First-principles data

compound & symmetry & system & method & result \\
\hline
Hf$_{3}$Nb$_{3}$C$_{5}$ & Cm, monoclinic & ε$_{biax}$ = -2% in the (100) plane & MACE-MPA-0 (machine-learned potential) & elastic strain energy 15.82 meV per atom; mean in-plane normal stress in the tension-positive convention -10.13 GPa \\
Si$_{2}$CGe & P-4m2, tetragonal & [110] axis strained by +2%, remaining dimensions unchanged & DFT-PBEsol & elastic strain energy 3.646 meV per atom; axial stress under uniaxial loading (tensile positive) 4.152 GPa \\
CdZnSSe & R3m, rhombohedral & ε$_{biax}$ = -0.5% in the (0001) plane & PET-OMat-S (machine-learned potential) & elastic strain energy 0.343 meV per atom; mean in-plane normal stress in the tension-positive convention -0.460 GPa \\
KMgBi & P4/nmm, tetragonal & +0.75% shear deformation between [100] and [001] & DFT-PBE & elastic strain energy 0.054 meV per atom; shear stress τ 0.074 GPa \\
ZrTiO$_{4}$ & P2/c, monoclinic & ε$_{biax}$ = -2.4% in the (001) plane & rigid-ion Morse (force field) & elastic strain energy 16.73 meV per atom; mean in-plane normal stress in the tension-positive convention -8.617 GPa \\
cubic BaTiO3 & Pm-3m & +3.6% shear strain between [001] and [110] & rigid-ion Morse (force field) & elastic strain energy 6.773 meV per atom; shear stress τ 4.702 GPa \\
Hf2InC MAX phase & P63/mmc & +1.5% biaxial strain in the (0001) plane & PET-MAD-S 1.6 (machine-learned potential) & elastic strain energy 6.458 meV per atom; mean in-plane normal stress in the tension-positive convention 3.587 GPa \\
K$_{2}$TaNbO$_{6}$ & P4mm, tetragonal & ε$_{biax}$ = +0.8% in the (001) plane & PET-MAD-S 1.6+D3(BJ) (machine-learned potential) & elastic strain energy 1.786 meV per atom; mean in-plane normal stress in the tension-positive convention 2.787 GPa \\